First-principles data

With PET-OMAD-S+D3(BJ) (machine-learned potential), we obtain for the (010) surface of Sc2Te3 (Immm) (14.4 Å film) a γ_surf of 0.69 J m⁻².

Calculations on SnNi2BaSb(100) (No. 129) (4.5 Å thick) with BEEF-vdW (remark: doubtful: it includes the strain energy of another functional's geometry) yield a γ_surf of 0.65 J m⁻².

Calculations on Mg2SSe(110) (No. 122) (8.2 Å thick) with HSE06 yield a γ_surf of 0.54 J m⁻².

With optB88-vdW, we obtain for GaCuPdIr(110) (No. 216) (6.3 Å thick) (remark: doubtful: it includes the strain energy of another functional's geometry) a γ_surf of 1.69 J m⁻².

Calculations on the (100) surface of Sr2PtZn (P21/m) (17.3 Å film) with r²SCAN+SOC yield a γ_surf of 0.57 J m⁻².

Calculations on 1T-palladium diselenide(11-20) (3.8 Å thick) with HSE06 (remark: doubtful: it includes the strain energy of another functional's geometry) yield a γ_surf of 0.26 J m⁻².

With PET-OMat-S (machine-learned potential), we obtain for AlZnMg3(110) (No. 12) (4.2 Å thick) a γ_surf of 0.61 J m⁻².

With r2SCAN, we obtain for IrNbTaTi(110) (No. 216) (8.9 Å thick) a γ_surf of 2.53 J m⁻².

Calculations on the (100) surface of KNaSmNbO5 (P4/nmm) (8.5 Å film) with PBEsol yield a γ_surf of 0.75 J m⁻².

Calculations on NiLa2(110) (No. 12) (14.0 Å thick) with PBEsol (remark: doubtful: the cells may differ in a second way, such as a distortion that only some of them made, so their differences needn't come from the stated change) yield a γ_surf of 0.96 J m⁻².

Calculations on AlCu6(11-20) (No. 166) (6.5 Å thick) with HISS (remark: doubtful: it includes the strain energy of another functional's geometry) yield a γ_surf of 1.33 J m⁻².

With r2SCAN, we obtain for Ga2CuRu(110) (No. 123) (8.8 Å thick) a γ_surf of 1.22 J m⁻².

With PBEsol, we obtain for the (001) surface of Ni2Cu (C2/c) (8.1 Å film) a γ_surf of 2.03 J m⁻².

Calculations on ZnTi5Sb2(101) (No. 140) (11.4 Å thick) with HSE06 (remark: doubtful: it includes the strain energy of another functional's geometry) yield a γ_surf of 1.63 J m⁻².

With optB88-vdW, we obtain for Bi2Pd4Sr(001) (No. 136) (10.9 Å thick) (remark: doubtful: it includes the strain energy of another functional's geometry) a γ_surf of 0.97 J m⁻².

Calculations on InNi2U2(100) (No. 127) (3.7 Å thick) with LDA yield a γ_surf of 1.84 J m⁻².

Calculations on Y2CF2(11-20) (No. 164) (9.1 Å thick) with PET-MAD-S 1.6+D3(BJ) (machine-learned potential) yield a γ_surf of 1.79 J m⁻².

With r²SCAN+D3(BJ), we obtain for the (10-10) surface of Rb2AuCl (R-3m) (5.4 Å film) a γ_surf of 0.27 J m⁻².

Calculations on Sn4Au2Ni(001) (No. 12) (17.3 Å thick) with r2SCAN yield a γ_surf of 0.93 J m⁻².

With PBEsol, we obtain for the (001) surface of PdAu4Ag4 (I4/mmm) (4.0 Å film) a γ_surf of 1.32 J m⁻².

Calculations on the (11-20) surface of Pb3Se2Te (P-3m1) (6.6 Å film) with SevenNet-0 (machine-learned potential) yield a γ_surf of 0.38 J m⁻².

With r2SCAN, we obtain for the (010) surface of Sn2SiGe2 (C2/m) (5.7 Å film) a γ_surf of 0.55 J m⁻².

Calculations on NiCo3Fe3(110) (No. 107) (8.7 Å thick) with EAM (force field) yield a γ_surf of 1.82 J m⁻².

Calculations on Al2Fe8Si(001) (No. 12) (10.6 Å thick) with SevenNet-0 (machine-learned potential) yield a γ_surf of 2.17 J m⁻².